{"formula": "C", "sg": "Fd-3m", "case": "B on C's site next to Mg on C's site, charge 0, spin 1/2, about Cs symmetry, nucleus: C with 3 C at 1.48 to 1.50 Å and 1 Mg at 1.87 Å, 2.92 Å from the atom with the most spin, mean of 2 alike", "xc": "PBEsol on HSE06 geometries", "¹³C isotropic hyperfine parameter a_iso [MHz]": 16.0, "anisotropic ¹³C HFC A_aniso (A∥ = A_iso + 2A_aniso) [MHz]": 12.5, "N↑ − N↓ in the atom's Voronoi cell [electrons]": 0.105}